* zinc platinum tin oxide (Zn₂Pt₂SnO₈) (Pm): HSE06 hybrid DFT calculated direct gap E_g^dir 2.42 eV